Compound, Symmetry, Case, Method, Remark, Result
cubic MgO, Fm-3m, "vanadium at the Mg position, defect charge +1, spin moment 2 μB, concentration 1·10²⁰ cm⁻³, neglecting scattering by free electrons and holes", PBEsol (partly with r²SCAN force constants) + T-matrix and Boltzmann transport, the same calculation in r2SCAN missed its lab check on dopants that give free carriers; leaves out scattering by the defect's spin or reorientation; sensitive to a small gap between the defect's levels, mean phonon-defect scattering rate from the mass change alone (2 THz) 0.14 ns⁻¹; mean phonon-defect scattering rate from the mass change alone (3 THz) 0.91 ns⁻¹; mean phonon-defect scattering rate from the mass change alone (4 THz) 4.4 ns⁻¹; mean phonon-defect scattering rate from the mass change alone (6 THz) 86 ns⁻¹; mean phonon-defect scattering rate from the mass change alone (8 THz) 38 ns⁻¹; mean phonon-defect scattering rate from the mass change alone (12 THz) 16 ns⁻¹
polar orthorhombic (Pca21) Hf0.5Zr0.5O2 with Lu on 6.25% of the cation sites and compensating vacancies on 1.56% of the O sites, -, "clamped to the polar phase's (001) plane at +2% biaxial strain, in its own lowest orientation, one quasi-random Hf15Zr15Lu2O63 cell", DFT (PBEsol), not checked against measurements, shortest edge of the pseudocubic cell 4.985 Å; middle edge of the pseudocubic cell 5.146 Å; longest edge of the pseudocubic cell 5.353 Å
gaseous GaCl2(NEt2), -, name: dichloro(diethylamido)gallium, G0W0@ωB97X-D3(BJ)//ωB97X-D3(BJ), -, "binding energy of occupied level 1 (counted from the highest, with levels of like energy grouped) 8.9 eV"
amorphous In-Ga-Zn-O (In:Ga:Zn = 3:1:2), -, "O atom (bonded to 2 In and 1 Ga; 2.93 Å from the defect) at an O vacancy (charge +2; the missing O was bonded to 2 In and 1 Zn; nearest metals Zn at 2.2 Å, In at 2.6 Å, In at 2.6 Å, Zn at 2.9 Å and In at 3.1 Å)", DFT (r2SCAN), such values missed their lab check; a learned potential made the glass, quadrupole coupling C_Q of ¹⁷O 4.94 MHz; field-gradient asymmetry η 0.54
Ta, Im-3m, "randomly placed Ti atoms on Ta sites, 25.0 per 100 lattice sites", DFT (PBEsol), -, typical distance from Ti to the nearest Ti 2.84 Å; typical distance from Ti to the nearest Ta 2.80 Å; typical distance from Ta to the nearest Ta 2.80 Å
reaction Ru(acac)2(CO)2* → Ru(acac)2(CO)* + CO* on Ru(10-15), -, acac: acetylacetonate, harmonic transition-state theory on optB88-vdW//rev-vdW-DF2, "the same calculation in rev-vdW-DF2 missed its lab check on barriers; no saddle, as the path falls straight to the products", "log10 of the forward rate constant in s⁻¹ (200 °C) 13.0; log10 of the forward rate constant in s⁻¹ (300 °C) 13.1; log10 of the forward rate constant in s⁻¹ (400 °C) 13.1; log10 of the backward rate constant in s⁻¹ (300 °C, per site at unit coverages) -8.1; log10 of the reaction probability per collision from the gas (300 °C) 0.0"
dimerized Si₀.₅Ge₀.₅(100)-(2×1) with all dimer atoms singly capped by fluorine, -, "etch step (*Ge)(*Si)GeF2 + F2(g) → (*Ge)GeF3 + *SiF (F2 breaking the Ge-Si back bond; once the site has reacted with 1 F2), Ge with initial-state bonds to F at 1.72 and 1.78 Å, to Si at 2.40 Å and to Ge at 2.43 Å, 2.40 Å bond cleaving, in a 1.22 nm² cell", r²SCAN+rVV10, "not checked against measurements; a ligand bridges two atoms, which the equation doesn't show; one random arrangement of the alloy; other bonds change too", reaction energy (from the separated reactants to the product) -5.86 eV
amorphous In-Ga-Zn-O (In:Ga:Zn = 1:3:6), -, "O atom (bonded to 2 Ga and 1 Zn; 3.29 Å from the defect) at interstitial H (charge -1; as H on metal; nearest metals Ga at 1.6 Å, Ga at 2.0 Å, Ga at 2.9 Å, In at 3.0 Å and Zn at 3.3 Å)", HSE06 on r²SCAN geometries, such values missed their lab check; a learned potential made the glass; usually not the lowest form at this charge, quadrupole coupling C_Q of ¹⁷O 5.74 MHz